DFT results

According to r2SCAN, the (20-21) surface of DyPdZn in P-62m has a surface energy of 1.25 J/m2. According to r2SCAN, Al3 C1 Ti3(211) in Fd-3m has a surface energy of 1.82 J/m2. At the r2SCAN level, Ag1 S1 Tl1(001) in Pnma shows a surface energy of 0.25 J/m2. According to r2SCAN, Cu2 S2 Se2 Si1 Zn1(001) in C2 (remark: may be polar) has a surface energy of 0.56 J/m2. According to r2SCAN, Al2 Hf6 Ni1(10-10) in P-62m (non-spin-polarized) has a surface energy of 2.08 J/m2. At the r2SCAN level, Al1 In1 Te3(130) in Cc (remark: perhaps lowered by a distortion) shows a surface energy of 0.40 J/m2. At the r²SCAN+rVV10 level, Bi2 Cd1 Sr1(116) in I4/mmm shows a surface energy of 0.67 J/m2. According to r2SCAN, the (110) surface of Pd7Ag in Fm-3m has a surface energy of 1.69 J/m2. At the r²SCAN+U level, Fe1 Mo2 O8 Tl1(0001) in P-3 shows a surface energy of 0.19 J/m2. According to r²SCAN+rVV10, In5 S7 Tl1(001) in P21/m has a surface energy of 0.39 J/m2. According to r2SCAN, Ge5 Rh3 Sc2(021) in Cmc21 has a surface energy of 1.36 J/m2. According to r2SCAN, the (001) surface of Sc7Ni2Te2 in Imm2 has a surface energy of 1.00 J/m2. According to r²SCAN+rVV10, Cd3 Hg1 S4(110) in P-43m has a surface energy of 0.53 J/m2. At the r²SCAN+U level, Be1 Fe2 O4(121) in Pnma shows a surface energy of 1.41 J/m2. At the r2SCAN level, the (101) surface of BaCd4Ge2 in P42/mnm shows a surface energy of 0.61 J/m2. According to r2SCAN, Ag1 Gd2 Os1(001) in P4/mmm has a surface energy of 0.93 J/m2. At the r2SCAN level, Hg1 Ni2 Tb6(011) in Immm (non-spin-polarized) shows a surface energy of 1.15 J/m2. According to r²SCAN+rVV10, Ag1 Ga1 Se4 Zn2(110) in I-42m has a surface energy of 0.51 J/m2. According to r2SCAN, A15 V3Ir(221) has a surface energy of 3.48 J/m2. According to r²SCAN+rVV10, Mn3 Pd7(201) in C2/m has a surface energy of 2.06 J/m2. At the r2SCAN level, the (11-20) surface of CaCu5 in P6/mmm shows a surface energy of 1.36 J/m2. At the r2SCAN level, wurtz-stannite Ag2HgGeS4(110) shows a surface energy of 0.21 J/m2. At the r2SCAN level, Ag3 Ba4 Mn2 O4 S4(011) in Ibam shows a surface energy of 0.58 J/m2. According to r²SCAN+rVV10, Mg3 S2 Se1(01-11) in P-3m1 has a surface energy of 0.76 J/m2. According to r2SCAN, Mo3 Ta1(121) in Immm has a surface energy of 3.35 J/m2. At the r2SCAN level, the (01-15) surface of Sr2Pd3In in R-3m shows a surface energy of 0.83 J/m2. At the r2SCAN level, C1 N2 Zn1(110) in I-42d shows a surface energy of 0.42 J/m2. According to r2SCAN, the (113) surface of Mg2CoAl8 in P4/mmm (no spin) has a surface energy of 1.10 J/m2. According to r2SCAN, Al5 As3 S3(13-3) in Cm has a surface energy of 0.82 J/m2. At the r2SCAN level, Ca1 Ge2 Pt2 U1(010) in Pmn21 shows a surface energy of 1.31 J/m2. According to r²SCAN+rVV10, Ag3 S4 Sb1(010) in Pmn21 has a surface energy of 0.29 J/m2. According to r²SCAN+rVV10, Ca2 Cu1 Ni2(013) in Immm (non-spin-polarized) has a surface energy of 1.17 J/m2.